Calculated properties

Crystal, Space group, Case, Theory, Remark, Result
an O vacancy with 2 N in place of 2 O beside it near the interface of amorphous Al2O3 on amorphous InGaZnO4, -, 2.4 Å into the amorphous InGaZnO4 from interface 1, HSE06, one site in one model; the defect moves or rebonds away from this site, "total spin moment in charge state +1 1 Bohr magnetons; largest Hirshfeld atomic magnetic moment, on N, in charge state +1 0.74 Bohr magnetons"
clean monoclinic HfO2(-111) surface, -, "etch step *HfF2 + *O + HF(g) → *HfF2-F + *O-H (HF splitting its H-F bond; once the site has reacted with 2 HF), 1.31 nm² supercell", r2SCAN+rVV10, not checked against measurements, "pre-reaction adsorption energy, negative for a bound state -1.23 eV"
gas-phase ion-pair dissociation e⁻ + CrO2Br2 → CrO2Br⁺ + Br⁻ + e⁻, -, -, PBE0-D3(BJ)//ωB97X-D3(BJ), not checked against measurements; a ground state's spin is unsure, thermochemical reaction threshold ΔE(0 K) 9.60 eV
reaction Ru(tmm)(CO)* → Ru(tmm)* + CO* on Ru(10-15), -, tmm: trimethylenemethane, rev-vdW-DF2, this method puts whole depositions too far uphill, "reaction energy E_rxn, non-interacting separate adsorbates 0.01 eV"
La4As3, I-43d, r2SCAN structure, LAK + Boltzmann transport with a constant relaxation time, "the same calculation in r2SCAN missed its lab check on Hall coefficients for a constant mean free path; without dispersion, so weakly bound layers or chains may lie too far apart; the mean Hall coefficient's sign depends on the scattering that is assumed", "ordinary RH at 295 K (low-field limit, negative if electron-like) 2.80 ×10⁻¹⁰ m³/C"
gas-phase reaction TeCl(OtBu) → TeCl + OtBu, -, -, a collision-limit estimate on CCSD(T)//PBE0-D3(BJ), not checked against measurements; spin-orbit coupling is treated only roughly, log10 of an upper bound on the high-pressure rate constant in s⁻¹ at 200 °C -7.4; log10 of an upper bound on the high-pressure rate constant in s⁻¹ at 300 °C -2.9; log10 of an upper bound on the high-pressure rate constant in s⁻¹ at 400 °C 0.3
Ga2Al≡N• dangling-bond center near the Al2O3/Al0.25Ga0.75N(0001) interface, -, "interface 2 (Al2O3 on N-polar Al0.25Ga0.75N(000-1)), 1.3 Å into the Al0.25Ga0.75N", HSE06, one site in one model; this method failed its lab check on Si and SiC, "trap energy ET − EV for the 0/-1 transition, with respect to the Al0.25Ga0.75N valence band 1.56 eV"
substitutional Cr on the S site in freestanding 2H-MoS2 monolayer, -, -, r2SCAN+rVV10, -, stable charge state at midgap Fermi level 0.00 e